crystal & space group & functional & L* value & CIELAB red-green coordinate a* & CIE 1976 b* coordinate & CIELAB chroma \\
\hline
Ru2GeSb & Pmc21 & r²SCAN & 75 & -2 & 2 & 3 \\
gallium hafnium sulfide (GaHf$_4$S$_8$) & F-43m & r²SCAN & 45 & 1 & -21 & 21 \\
intermetallic TaRhAl$_2$ & P4/mmm & r²SCAN & 80 & -1 & 4 & 4 \\
BaPt2Si2 & Fddd & r²SCAN & 79 & -1 & 11 & 11 \\
manganese americium oxide (Mn$_2$Am$_2$O$_7$) & Fd-3m & r2SCAN+U & 49 & -7 & -3 & 8 \\
dysprosium rhenium boride (Dy$_2$ReB$_6$) & Pbam & r²SCAN & 70 & -1 & 0.00 & 1 \\
hafnium gold antimonide (Hf$_2$AuSb$_3$) & P-4m2 & r²SCAN & 73 & 8 & 4 & 9 \\
ruthenium antimonide (RuSb) & Pnma & r²SCAN & 74 & -2 & 9 & 9 \\
CsPo2O6 & Fd-3m & r²SCAN & 39 & -5 & -13 & 14 \\
intermetallic Cu$_6$Ag & Immm & r²SCAN & 86 & 1 & 8 & 8 \\
Ca$_3$SbP & Pmma & r2SCAN+rVV10 & 67 & -2 & -1 & 2 \\
DyMn6Ge6 & P6/mmm & r²SCAN & 76 & 5 & 4 & 6 \\
intermetallic Mg$_2$FeRh$_4$Sn & P4/mmm & r²SCAN & 79 & -1 & -2 & 2 \\
Sn5PTe4 & Imm2 & r2SCAN+rVV10 & 86 & 1 & 3 & 4 \\
cobalt platinum selenide (Co$_2$PtSe$_6$) & C2/m & r2SCAN+rVV10 & 73 & -2 & 1 & 2 \\
intermetallic Ca$_2$MgIr$_4$Ga$_3$ & P-4m2 & r²SCAN & 79 & 0.00 & 0.00 & 0.00 \\
lanthanum cadmium arsenide (La$_3$Cd$_2$As$_6$) & C2/m & r²SCAN & 69 & -2 & -2 & 3 \\
zirconium titanium selenide (ZrTi$_2$Se$_6$) & C2/m & r2SCAN+rVV10 & 66 & 13 & 15 & 19 \\
YNi2In5 & Immm & r²SCAN & 80 & 2 & -1 & 2 \\
intermetallic Ca$_5$Ag$_2$Sn & I4/mcm & r²SCAN & 81 & -1 & 8 & 8 \\
tetragonal molybdenum nickel boride & - & r²SCAN & 78 & 3 & 0.00 & 3 \\
CaIrIn & P-62m & r²SCAN & 82 & -2 & 1 & 2 \\
intermetallic Y$_5$Ru$_3$ & I4/mcm & r²SCAN & 79 & 2 & -4 & 5 \\
CaMg14Hf & P-6m2 & r²SCAN & 92 & -1 & 1 & 1 \\